Computed values

PBEsol gives CaV<sub>2</sub>O<sub>6</sub> (C2/m) (ε_[010] = -0.5%, uniaxial) an energy relative to the unstrained cell of 0.118 meV/atom and a uniaxial stress, positive in tension of -0.713 GPa.
PBEsol predicts that ordered Rb<sub>2</sub>Te<sub>0.5</sub>S<sub>0.5</sub>Se<sub>2</sub> (Cm) (under biaxial strain of +2.4% in the (100) plane, other dimensions fixed) has an energy relative to the unstrained cell of 3.826 meV/atom and a mean in-plane stress, positive in tension of 0.756 GPa.
rVV10 predicts that GeS<sub>2</sub> (P4<sub>2</sub>/nmc) (ε_[001] = +1%, uniaxial) has an energy relative to the unstrained cell of 0.134 meV/atom and a uniaxial stress, positive in tension of 0.268 GPa.
SevenNet-0 (machine-learned potential) gives Mg3Y4Co2 (P2/m) (-1.5% uniaxial strain along [100]) an energy relative to the unstrained cell of 0.704 meV/atom and a uniaxial stress, positive in tension of -0.653 GPa.